Crystal & Symmetry & System & Theory & Remark & Electron affinity [eV] & lab value \\
\hline
ScTeI & Pmmn & sheet, 1 layer & HISS & - & 4.0 & - \\
AuCoS₂ (gold cobalt sulfide) & P6₃/mmc, no. 194 & (11-20)-oriented surface, 5.0 Å thick film & HSE & - & 5.3 & - \\
GeTe & R-3m, no. 166 & freestanding sheet, 2L & HSE & - & 3.9 & GeTe (R3m): electron affinity 4.2 eV (2e+20 carriers per cm³, from Al-Al2O3-GeTe junction, tunnelling) \\
(010) Pb₄Se₂SnTe₃ surface & Cm, no. 8 & 8.9 Å thick film & r2SCAN+rVV10 & - & 3.7 & - \\
(100) Al₄As₃GaP₂ surface & I-4m2, no. 119 & 7.9 Å thick film & GAM & - & 3.8 & - \\
Y₂LuScO₆ (yttrium lutetium scandium oxide) & P2₁/c, no. 14 & (010)-oriented surface, 5.5 Å thick film & r²SCAN & - & 2.2 & - \\
La4Br5Cl & C2/m & (010) surface, 4.0 Å film & r²SCAN & - & 2.1 & - \\
(110) Ag₂GeS₄Sb surface & Pmn2₁, no. 31 & 10.3 Å thick film & r²SCAN & - & 3.5 & - \\
GaAl3BAs5 & R3m & (11-20) surface, 3.9 Å film & HSE & - & 3.6 & - \\
(100) Cd₄HgSeTe₄ surface & Imm2, no. 44 & 9.1 Å thick film & HSEsol & - & 3.9 & - \\
(11-20) FLaS surface & P-6m2, no. 187 & 12.3 Å thick film & LDA & - & 3.7 & - \\
RbNaPb2As2 & P3m1 & (11-20) surface, 4.3 Å film & r²SCAN & - & 2.0 & - \\
Li2CaAg2As2 & R-3m & (10-11) surface, 7.5 Å film & r2SCAN+SOC & - & 3.1 & - \\
(100) ClLaSe surface & Pnma, no. 62 & 7.5 Å thick film & r2SCAN+SOC & - & 3.9 & - \\
(100) CdGeNa₂O₄ surface & I-4, no. 82 & 7.7 Å thick film & HSE & - & 4.0 & - \\
Li2CN2 & I4/mmm & (100) surface, 5.5 Å film & LAK & - & 1.5 & - \\
HgINO₃ & Pnma, no. 62 & freestanding sheet, 2L & LDA & - & 4.4 & - \\
Hg₃ZnTe₄ (mercury zinc telluride) & R3m, no. 160 & (11-20)-oriented surface, 11.3 Å thick film & HSE & - & 4.1 & - \\
(100) Hg₅Se₃Te₂ surface & Imm2, no. 44 & 8.9 Å thick film & HSEsol & doubtful: the cells may differ in a second way, such as a distortion that only some of them made, so their differences needn't come from the stated change & 4.4 & - \\
NiTi₂O₅ (nickel titanium oxide) & Cmcm, no. 63 & (001)-oriented surface, 9.8 Å thick film & HISS & - & 2.8 & - \\
Sn2Si5 & C2/m & (100) surface, 16.4 Å film, hydrogen-capped & HISS & - & 3.8 & - \\
HfS₃Se₃Zr₂ & R3, no. 146 & freestanding sheet, 1 ML & rVV10 & - & 5.2 & - \\
MgHgTe₂ (magnesium mercury telluride) & I-42d, no. 122 & (110)-oriented surface, 13.7 Å thick film & HSE & - & 3.8 & - \\
(010) AsGePZn surface & Cc, no. 9 & 11.8 Å thick film & GGA-PBEsol & - & 4.6 & - \\
Ca₄FeO₅ (calcium iron oxide) & I4/m, no. 87 & (100)-oriented surface, 3.7 Å thick film & HSE & - & 1.2 & - \\
BaSrZn₂Sn₂ intermetallic & P-3m1, no. 164 & (11-20)-oriented surface, 4.6 Å thick film & r²SCAN & - & 2.7 & - \\
Ga₂MnWO₈ (gallium manganese tungsten oxide) & Cmmm, no. 65 & (100)-oriented surface, 9.5 Å thick film & HSEsol & - & 6.9 & - \\
CaPb₂Te₃ (calcium lead telluride) & - & (010) thin film, thickness ~10 Å, Zn replacing the outermost Ca atoms & HSE & - & 4.3 & - \\
TiSn4S5Se5 & - & sheet & HSE03 & - & 5.6 & - \\
(100) Ge₂STe surface & P2₁/m, no. 11 & 17.3 Å thick film & HSE & - & 3.4 & - \\
(010) Ba₃F₃N surface & P2₁/m, no. 11 & 8.0 Å thick film & HSE & - & 1.0 & - \\
CsLiPbSe₂ (cesium lithium lead selenide) & - & (001) thin film, about 10 Å thick, orientation given in the ordered crystal's axes, with rubidium in place of the outermost cesium & HSE12 & - & 2.1 & - \\